Computed values

Q: What does r²SCAN give for ζ-Ti4N3?
A: The spread of the superconducting gap over the Fermi surface in r2SCAN, with any correction for spin-orbit coupling is 52 %, the London penetration depth without defects in r2SCAN, with any correction for spin-orbit coupling is 66 nm, the coherence length without defects in r2SCAN, with any correction for spin-orbit coupling is 124 nm, the product of λ and the phonons' mean square energy in r2SCAN, with any correction for spin-orbit coupling is 942 meV² and the logarithmic mean energy of the phonons that couple is 35.2 meV.

Task: estimate the r²SCAN result for C3 Nb2 V2 (space group No. 12).
Answer: spread of the superconducting gap over the Fermi surface in r2SCAN, with any correction for spin-orbit coupling 68 %, London penetration depth without defects in r2SCAN, with any correction for spin-orbit coupling 56 nm, coherence length without defects in r2SCAN, with any correction for spin-orbit coupling 343 nm, product of λ and the phonons' mean square energy in r2SCAN, with any correction for spin-orbit coupling 855 meV² and logarithmic mean energy of the phonons that couple in r2SCAN, with any correction for spin-orbit coupling 32.5 meV